DFT results

PBE0-D3(BJ) run on gas-phase reaction Ba(acac)2 + H2O → Ba(OH)(acac) + Hacac, acac: acetylacetonato (remark: not checked against measurements) finished: ΔrH(298 K) = 99.6 kJ mol⁻¹, ΔrS(298 K, 1 bar) = 44 J/(mol K)
r2SCAN+rVV10//PBE0-D3(BJ) run on the gas-phase reaction AlBr2I → AlBrI + Br (remark: not checked against measurements) finished: heat of reaction, ΔH, at 298 K = 396.3 kJ mol⁻¹
CCSD(T)//PBE0-D3(BJ) run on the gas-phase reaction Zn(OMe)2 + H2O → Zn(OH)(OMe) + MeOH (remark: not checked against measurements) finished: ΔrH(298 K) = -4.1 kJ mol⁻¹
ωB97M-V//ωB97X-D3(BJ) run on gas-phase reaction of Ru(CO)3 with CH3CH2I giving the oxidative-addition product Ru(C2H5)I(CO)3 (remark: this method missed its lab check on transition metals' reaction enthalpies) finished: reaction enthalpy ΔH_r (298 K) = -220.7 kJ mol⁻¹, free enthalpy of reaction Δ_rG at 100 °C and 1 bar = -152.2 kJ mol⁻¹, free enthalpy of reaction Δ_rG at 200 °C and 1 bar = -132.8 kJ mol⁻¹, free enthalpy of reaction Δ_rG at 300 °C and 1 bar = -113.5 kJ mol⁻¹, free enthalpy of reaction Δ_rG at 400 °C and 1 bar = -94.1 kJ mol⁻¹
r2SCAN-D4//ωB97X-D3(BJ) run on gas-phase reaction MoF6 + Si(NH2)4 → Mo(NHSi(NH2)3)F5 + HF, second reactant: a molecular model of an amino group; surface modeled: silicon nitride (remark: not checked against measurements) finished: reaction enthalpy ΔH_r (298 K) = 19.0 kJ mol⁻¹
PBE0-D3(BJ)//ωB97X-D3(BJ) run on the gas-phase ligand exchange WCl6 + Al(CH3)3 → W(CH3)Cl5 + Al(CH3)2Cl (remark: not checked against measurements) finished: reaction enthalpy ΔH_r (298 K) = -52.9 kJ mol⁻¹
PBE0-D3(BJ) run on gas-phase reaction Se(nPr)2 → SeH(nPr) + propene (remark: not checked against measurements) finished: ΔrH(298 K) = 93.0 kJ mol⁻¹, ΔrS(298 K, 1 bar) = 184 J/(mol K)
r2SCAN-D4//PBE0-D3(BJ) run on gas-phase reaction SiMe2(NMe2)2 + HF → SiMe2F(NMe2) + HNMe2 (remark: not checked against measurements) finished: ΔrH(298 K) = -97.4 kJ mol⁻¹